Calculated properties

compound & symmetry & theory & result \\
\hline
Fe4HfZn8 & I4/mmm & r2SCAN & mean Bader basin volume (Hf) 15.8 Å³; mean Bader basin volume (Fe) 12.9 Å³; mean Bader basin volume (Zn) 14.3 Å³ \\
AuCsO & I4/mmm & r2SCAN+rVV10 & mean Bader basin volume (Cs) 34.6 Å³; mean Bader basin volume (Au) 28.8 Å³; mean Bader basin volume (O) 13.7 Å³ \\
Cu3GaPd4 & I4/mmm & r2SCAN & mean Bader basin volume (Pd) 15.8 Å³; mean Bader basin volume (Cu) 11.0 Å³; mean Bader basin volume (Ga) 11.2 Å³ \\
Ag2AuBa4 & C2/m & r2SCAN & mean Bader basin volume (Ba) 40.9 Å³; mean Bader basin volume (Ag) 40.2 Å³; mean Bader basin volume (Au) 49.0 Å³ \\